formula & symmetry & system & functional & remark & result \\
\hline
MgRuSn4 & I4/mcm, #140 & (101) face, terminated by Sn over Mg & r2SCAN & - & work function 4.10 eV \\
BiO3Sr & C2/m, #12 & - & r2SCAN & - & computed least direct gap 1.37 eV; computed band gap with spin-orbit coupling 0.55 eV \\
Ca3NiMnO6 & R-3c & (10-11) surface, ending in O over CaNi, from the bulk band edges & HSE06 & - & ionization potential 5.68 eV \\
alpha-alumina & R-3c, #167 & vacancy–chlorine defect pair (V(Al)–Cl(O)) & HSE06 & Cl_O–v_Al can rearrange into a lower defect; shallow levels aren't counted & lowest stable charge -2 e \\
AgAl2CuO4 & P-6m2, #187 & antisite silver on the copper sublattice (Ag(Cu)), in the growth environment that most promotes this defect & r2SCAN with HSE06 band edges & - & formation energy with Fermi level at valence band top (charge 0) 0.21 eV \\
SrHfO3 & Pnma & Hf vacancy, in the growth that favours it most & r2SCAN with HSE06 band edges & further charges may be stable & formation energy with Fermi level at valence band top (charge -2) 10.90 eV; formation energy with Fermi level at valence band top (charge -3) 11.98 eV; formation energy with Fermi level at valence band top (charge -4) 13.64 eV \\
HfZrO4 (HZO) & P21, #4 & yttrium-on-zirconium substitution (Y(Zr)) & r2SCAN with HSE06 band edges & - & zero phonon line (electron capture at charge 0) 4.94 eV; relaxation energy (electron capture at charge 0) 1.04 eV; mean phonon energy (electron capture at charge 0) 51 meV; lower bound on the Huang Rhys factor (electron capture at charge 0) 20.5; classical barrier to nonradiative capture (electron capture at charge 0) 3.66 eV; emission peak if radiative (electron capture at charge 0) 3.90 eV \\
AlInN2 & Pmc21, #26 & nitrogen self-interstitial (N(i)) & HSE06 & - & transition level above valence band (+2/+1) 0.54 eV; transition level below conduction band (+2/+1) 1.96 eV; transition level above valence band (+1/0) 1.79 eV; transition level below conduction band (+1/0) 0.72 eV; transition level above valence band (0/-1) 2.42 eV; transition level below conduction band (0/-1) 0.09 eV \\
CGeMn2Sc2Si & Cm, #8 & (010) face, terminated by CGeMn2Sc2Si over CGeMn2Sc2Si & r2SCAN & - & outer atoms move out from slab middle (Sc) -0.27 Å; outer atoms move out from slab middle (Mn) 0.13 Å; outer atoms move out from slab middle (C) -0.23 Å; outer atoms move out from slab middle (Ge) 0.30 Å; outer atoms move out from slab middle (Si) 0.14 Å \\
Se7TeZn8 & F-43m, #216 & zinc diffusion via vacancies, ion charge: 2, path: the easiest & r2SCAN on a learned potential's paths & - & migration barrier 1.22 eV \\
InBF4 (indium(I) tetrafluoroborate) & Pnma, #62 & (100) face, terminated by F (out of BF) over B (out of BF) and 2 F, from the bulk band edges & HSE06 & - & electron affinity 2.77 eV \\
F6LaSc & Fm-3m, #225 & (110) face, terminated by 2 F over LaScF2, from the bulk band edges & r2SCAN & - & ionization potential 11.16 eV \\
Si (silicon) & - & boron–arsenic defect pair (B(Si)–As(Si)) & HSE06 & - & net spin moment (charge 0) 0 μB \\
Zr3Ru4In & R-3m & (0001) surface, ending in In over Ru & r2SCAN & - & work function 4.53 eV \\
BaMgF4 (barium magnesium fluoride) & Cmc21, #36 & fluorine-site vacancy (V(F)), site at 0 0.48 0.35, multiplicity 4, Wyckoff letter a & r2SCAN with HSE06 band edges & - & unpaired electrons (charge +1) 0.00; unpaired electrons (charge 0) 1; unpaired electrons (charge -1) 0.00 \\
Bi3InS6 & Cmc21, #36 & (010) face, terminated by 2 S over S and 3 Bi & r2SCAN+rVV10 & - & outer atoms move out from slab middle (S) 0.22 Å \\
MgZn2-type BaMg2 & - & (10-10) face, terminated by Ba2Mg over 2 Mg & r2SCAN & - & surface energy 0.48 J/m² \\
HgMg2Te3 & Cc, #9 & antisite tellurium on the mercury sublattice (Te(Hg)), in the growth environment that most promotes this defect & r2SCAN+rVV10 with HSE06 band edges & - & formation energy with Fermi level in mid gap 1.65 eV \\
LiZn(CO3)(OH) & Pmn21 & Er on Li's site & r2SCAN with HSE06 band edges & further charges may be stable; 4f levels left out & transition level above valence band (+2/+1) 4.18 eV; transition level below conduction band (+2/+1) 1.74 eV; transition level above valence band (+1/0) 4.28 eV; transition level below conduction band (+1/0) 1.64 eV \\
BeP2 & C2/c & O on P's site, site 8f at 0.17 0.06 0.92 & r2SCAN with HSE06 band edges & further charges may be stable & unpaired electrons (charge 0) 1; unpaired electrons (charge -1) 0.00 \\
SrRuO3 & I4/mcm & dilute Ni solute & r2SCAN & it replaces Ru & heat of solution at saturation -0.04 eV; change of volume -1.2 Å³ per solute atom; solute moment 1.6 μB \\
epsilon-bismuth oxide & - & (010) face, terminated by O over Bi & r2SCAN & - & surface energy 0.49 J/m² \\
BaInPdSr & R3m, #160 & - & r2SCAN+rVV10 & - & layer net moment 0.44 μB per formula unit; layer thickness between outermost nuclei 4.02 Å; layer strain when freed 0.7 %; layer spacing in the crystal 8.08 Å; shortest contact between layers 4.76 Å \\
BiIn3Te & P21/m, #11 & (100) face, terminated by In over Te & r2SCAN+rVV10 & - & work function 4.15 eV \\